Ti3SnC2 MAX phase in P63/mmc by r2SCAN meta-GGA -> K<sub>0</sub> 170 GPa
malanite (CuPt<sub>2</sub>S<sub>4</sub>) by r2SCAN meta-GGA -> K<sub>0</sub> 111 GPa
Mn<sub>2</sub>Cr<sub>3</sub>O<sub>12</sub> in P2<sub>1</sub>/c, no. 14 by r2SCAN meta-GGA -> K<sub>0</sub> 31 GPa
Mg<sub>3</sub>Mn<sub>2</sub>Co<sub>7</sub> in R-3m, no. 166 by r2SCAN meta-GGA -> K<sub>0</sub> 119 GPa
FeGa2O4 in Imma by r2SCAN meta-GGA -> K<sub>0</sub> 199 GPa
La<sub>2</sub>AlTe in Cmcm, no. 63 by r²SCAN+rVV10 -> K<sub>0</sub> 55 GPa
Zn<sub>2</sub>SnGeN<sub>4</sub> in Pmn2<sub>1</sub>, no. 31 by r2SCAN meta-GGA -> K<sub>0</sub> 169 GPa
AgIn<sub>5</sub>Se<sub>8</sub> in P-42m, no. 111 by r2SCAN meta-GGA -> K<sub>0</sub> 30 GPa
LaPr<sub>3</sub>PdCu<sub>3</sub> in Pmm2, no. 25 by r2SCAN meta-GGA -> K<sub>0</sub> 59 GPa
hexagonal K<sub>2</sub>GeF<sub>6</sub> in P6<sub>3</sub>mc, no. 186 by r²SCAN+rVV10 -> K<sub>0</sub> 33 GPa
Sr<sub>3</sub>Ni<sub>4</sub>In<sub>4</sub> in I-43m, no. 217 by DFT (PBEsol) -> K<sub>0</sub> 68 GPa
NaAsTe2 in C2 by r²SCAN+rVV10 -> K<sub>0</sub> 21 GPa
AgZn<sub>2</sub>AlTe<sub>4</sub> in I-42m, no. 121 by r²SCAN+rVV10 -> K<sub>0</sub> 51 GPa
BaAg<sub>4</sub>Ga<sub>2</sub> in Cmmm, no. 65 by r2SCAN meta-GGA -> K<sub>0</sub> 61 GPa
CaMg<sub>14</sub>NiO<sub>16</sub> in Pmmm, no. 47 by r²SCAN+U -> K<sub>0</sub> 163 GPa
Mg2MnGa3 in Cmcm by r2SCAN meta-GGA -> K<sub>0</sub> 63 GPa